DFT results

Q: What does HSE06 on r2SCAN geometries give for an O atom (bonded to 1 In, 1 Ga and 1 Zn; 2.64 Å from the defect) at interstitial H (charge -1; as a hydroxyl; nearest metals Ga at 2.4 Å, Zn at 2.8 Å, In at 2.9 Å, Ga at 3.0 Å and Ga at 3.2 Å) in reduced-density amorphous InGaZnO4 (ρ = 5.24 g cm⁻³) (remark: such values missed their lab check; a learned potential made the glass; it may ionize in a larger cell; metals trap two of the electrons, and in HSE06 such forms are almost never as stable as charge +1; includes a lasting rearrangement of the glass)?
A: The quadrupole coupling C_Q of ¹⁷O is 5.17 MHz.